Simulation summary

formula; space group; case; functional; remark; result
SrZrCu2Zn2; P-3m1; -; r2SCAN+SOC; -; mean atomic volume 19.8 Å3/atom
zirconium titanium sulfide ZrTiS₆; #6; -; PET-OMat-S+D3(BJ) (machine-learned potential); -; lowest optical phonon frequency at Γ (imaginary shown as negative) 71.43 1/cm
SbCl₂Br; #1; -; HISS; -; computed lowest direct bandgap 3.204 eV
scandium indium gallium nitride Sc₂InGaN₄; #6; with the lattice vectors of Sc₂InAlN₄; GGA-PBEsol; without LO-TO splitting; highest Γ-point phonon frequency 660 1/cm
aluminum tantalum carbide Al₂TaC₃; #164; +2% (10-10) biaxial strain, out-of-plane dimension fixed; HSE; -; computed band gap 0.00 eV
CsRbTeF₆; #143; -; PET-MAD-S 1.6 (machine-learned potential); -; mean atomic volume 18.6 Å3/atom
In3Sn2PbSb3; R3; -; revTPSS; -; mean density of states in a window of roughly ±0.4 eV centred on EF 0.394 states/eV per atom
RhGaS; Pmn21; -2% uniaxial strain along [010]; GGA-PBEsol; -; "energy difference ΔE with respect to the unstrained lattice 3.548 meV per atom; σ (uniaxial, tension positive) -3.550 GPa"